Computed values

When monoclinic AgCrO₂ (space group C2/m) (cell parameters taken from NaCrO₂) is calculated with PBEsol+U (remark: doubtful), the directional harmonic mean hole mass ⟨1/mh*⟩⁻¹ is 1.979 m₀.
When trigonal ordered Hg₀.₂₅Zn₀.₇₅Te (space group P3m1) (+3% equibiaxial strain in (112̄0)) is calculated with PET-MAD-S 1.6 (machine-learned potential), the strain energy per atom is 14.22 meV per atom and the average of the two in-plane principal stresses (tension taken as positive) is 2.437 GPa.
When rhombohedral Mg₂GeSiO₆ (space group R3) is calculated with GGA-PBE, the directional harmonic mean hole mass ⟨1/mh*⟩⁻¹ is 2.186 m₀.
When Nb₂CAs MAX phase (space group P6₃/mmc) (-2.4% equibiaxial strain in (0001)) is calculated with GGA-PBEsol, the DOS near EF (about ±0.2 eV) is 0.381 states/eV per atom, the strain energy per atom is 14.82 meV per atom and the average of the two in-plane principal stresses (tension taken as positive) is -6.956 GPa.
When L12 AlCo₃ is calculated with r²SCAN, the calculated bandgap is 0.00 eV.
We ran optB88-vdW on ScGaSe2Te (space group R3m) (remark: doubtful: the gap is so narrow that the bands may be crossed or inverted) and found that its calculated bandgap is 0.11 eV.
We ran r²SCAN on half-Heusler GdNiBi and found that its bulk elastic modulus is 83 GPa.
When rhombohedral Co₅PdO₈ (space group R3̄m) is calculated with PBE+U, the atomic volume is 10.7 Å³ per atom.
We ran GFN1-xTB (tight binding) on tetragonal C₃Si (space group P4̄m2) (-1% equibiaxial strain in (001)) and found that its strain energy per atom is 2.826 meV per atom and its average of the two in-plane principal stresses (tension taken as positive) is -5.590 GPa.
When TiSiN2O (space group Cc) (+1.2% biaxial strain in the (001) plane) is calculated with GGA-PBEsol (remark: without LO-TO splitting), the ω_max(Γ) is 930 1/cm.
We ran rev-vdW-DF2 on GeSiC2 (space group P-6m2) and found that its lattice parameter a is 3.170 angstrom, its c-axis lattice parameter is 6.922 angstrom, its density ρ is 3.439 g/cc, its nearest-neighbor distance averaged over all atoms is 1.830 angstrom, its shortest Ge–neighbor distance in the first coordination shell is 1.830 angstrom and its distance from Ge to its farthest first-shell neighbor is 1.830 angstrom.
When rhombohedral Li₄Au₂CdSn (space group R3m) is calculated with GGA-PBEsol, the heat of formation is -0.49 eV atom⁻¹.
When trigonal BAlPSb (space group P3m1) is calculated with GGA-PBEsol, the heat of formation is 0.06 eV atom⁻¹.
We ran GGA-PBE on tetragonal CrTaO₄ (space group I4₁md) (+3% equibiaxial strain in (001)) and found that its total magnetic moment per atom is 0.50 Bohr magnetons per atom.
We ran r²SCAN on Nb₂SnC MAX phase and found that its elastic tensor component C33 is 272.4 GPa and its elastic tensor component C44 is 107.1 GPa.
We ran revTPSS on trigonal Sn₂Ge₅Si₅ (space group P3m1) (remark: doubtful: it includes the strain energy of another functional's geometry) and found that its heat of formation is 0.09 eV atom⁻¹.
We ran GFN1-xTB (tight binding) on a 2D form of B₂PN (uniaxially strained by +0.8% along a shortest lattice vector) and found that its directional harmonic mean hole mass ⟨1/mh*⟩⁻¹ is 0.331 m₀, its strain energy per atom is 1.067 meV per atom and its in-plane uniaxial stress (+ tensile, − compressive) is 1.212 N/m.
We ran GGA-PBEsol on cubic GdNiSb (space group F4̄3m) and found that its atomic volume is 20.9 Å³ per atom.
We ran GGA-PBEsol on a sheet of ZrSe2 and found that its lattice parameter a is 3.734 angstrom, its nearest-neighbor distance averaged over all atoms is 2.673 angstrom and its thickness between the outermost atoms is 3.160 angstrom.
We ran r²SCAN on trigonal B₃AlN₂As₂ (space group P3m1) and found that its density ρ is 4.425 g/cc, its nearest-neighbor distance averaged over all atoms is 1.766 angstrom, its lattice parameter a is 3.135 angstrom, its c-axis lattice parameter is 10.46 angstrom and its average first-shell bond length around the As site is 2.004 angstrom.
When cubic OsPb (space group P2₁3) is calculated with GGA-PBEsol, the speed of sound (longitudinal, polycrystalline) is 3.371 km s⁻¹, the transverse sound velocity vt of the polycrystalline aggregate is 1.333 km s⁻¹ and the θD^el is 169.7 K.
When rhombohedral MoCoAl₁₀ (space group R3̄) is calculated with PET-OMat-S (machine-learned potential), the heat of formation is -0.16 eV atom⁻¹.
When hexagonal VNi₄Ga (space group P6₃mc) is calculated with GGA-PBE, the lattice parameter a is 4.686 angstrom and the c-axis lattice parameter is 7.579 angstrom.
When cubic diamond (C) (+1% equibiaxial strain in (111)) is calculated with r2SCAN+D3(BJ), the min. optical phonon freq. at Γ (imag. as negative) is 1297 1/cm.